Q: What does PET-OMAD-S (machine-learned potential) give for Cu3K3As2 (R-3m)?
A: The shear modulus (Hill average) is 13.59 GPa, the Young's modulus (Hill average) is 34.84 GPa, the elastic constant C11 is 44.65 GPa, the elastic constant C12 is 12.43 GPa, the elastic constant C13 is 18.55 GPa and the elastic constant C33 is 53.81 GPa.

Q: What does rVV10 give for Al2Cd2Se3Te2 (P-3m1)?
A: The shear modulus (Hill average) is 16.18 GPa, the Young's modulus (Hill average) is 41.97 GPa, the elastic constant C11 is 70.18 GPa, the elastic constant C12 is 29.25 GPa and the elastic constant C13 is 16.86 GPa.

Task: estimate the PET-OMat-S (machine-learned potential) result for Al4BAs3P2 (R3m).
Answer: shear modulus (Hill average) 46.61 GPa, Young's modulus (Hill average) 116.9 GPa, elastic constant C11 142.3 GPa, elastic constant C12 46.69 GPa, elastic constant C13 40.57 GPa and elastic constant C33 173.5 GPa

Task: estimate the PET-OMAD-S (machine-learned potential) result for Ge3C (R3m).
Answer: shear modulus (Hill average) 50.96 GPa, Young's modulus (Hill average) 129.7 GPa, elastic constant C11 152.2 GPa, elastic constant C12 53.99 GPa, elastic constant C13 60.56 GPa and elastic constant C33 212.5 GPa

Q: What does rigid-ion Morse (force field) give for Ca2Ge3O8 (C2/m)?
A: The shear modulus (Hill average) is 58.37 GPa, the Young's modulus (Hill average) is 154.9 GPa, the Poisson's ratio (Hill average) is 0.327, the longitudinal speed of sound in a polycrystal is 7.021 km/s, the transverse speed of sound in a polycrystal is 3.562 km/s and the elastic Debye temperature is 521.7 K.

Q: What does PET-OMAD-S (machine-learned potential) give for Ca4GeS5 (I4)?
A: The shear modulus (Hill average) is 37.02 GPa, the Young's modulus (Hill average) is 91.31 GPa, the elastic constant C11 is 125.1 GPa, the elastic constant C12 is 29.42 GPa, the elastic constant C13 is 19.41 GPa and the elastic constant C33 is 126.9 GPa.

Q: What does MACE-MPA-0 (machine-learned potential) give for Cr3TiW2 (Amm2)?
A: The shear modulus (Hill average) is 81.57 GPa, the Young's modulus (Hill average) is 220.4 GPa, the Poisson's ratio (Hill average) is 0.351, the longitudinal speed of sound in a polycrystal is 5.585 km/s, the transverse speed of sound in a polycrystal is 2.677 km/s and the elastic Debye temperature is 372.8 K.

Task: estimate the PET-OMAD-S (machine-learned potential) result for Zn2Pb2S3Se (R-3m).
Answer: shear modulus (Hill average) 27.24 GPa, Young's modulus (Hill average) 72.21 GPa, elastic constant C11 92.24 GPa, elastic constant C12 55.39 GPa, elastic constant C13 51.84 GPa and elastic constant C33 121.3 GPa

Task: estimate the SevenNet-l3i5 (machine-learned potential) result for FeCuSrB2 (I-4m2).
Answer: shear modulus (Hill average) 41.54 GPa, Young's modulus (Hill average) 107.8 GPa, elastic constant C11 201.2 GPa, elastic constant C12 35.07 GPa, elastic constant C13 54.46 GPa and elastic constant C33 122.8 GPa

Q: What does PET-MAD-S 1.6 (machine-learned potential) give for Zr3GeO8 (C2/m)?
A: The shear modulus (Hill average) is 107.0 GPa, the Young's modulus (Hill average) is 275.1 GPa, the Poisson's ratio (Hill average) is 0.285, the longitudinal speed of sound in a polycrystal is 8.035 km/s, the transverse speed of sound in a polycrystal is 4.406 km/s and the elastic Debye temperature is 640.5 K.

Task: estimate the MACE-MPA-0 (machine-learned potential) result for In5Zn (Cmmm) (remark: doubtful: it relaxed to a cell whose proportions differ from the given one's by over 8%).
Answer: shear modulus (Hill average) 3.71 GPa, Young's modulus (Hill average) 10.75 GPa, Poisson's ratio (Hill average) 0.449, longitudinal speed of sound in a polycrystal 2.393 km/s, transverse speed of sound in a polycrystal 0.729 km/s and elastic Debye temperature 84.17 K

Q: What does MACE-MPA-0 (machine-learned potential) give for Al3Ir2Lu (P6/mmm)?
A: The shear modulus (Hill average) is 63.87 GPa, the Young's modulus (Hill average) is 165.8 GPa, the elastic constant C11 is 206.4 GPa, the elastic constant C12 is 93.22 GPa, the elastic constant C13 is 91.90 GPa and the elastic constant C33 is 276.6 GPa.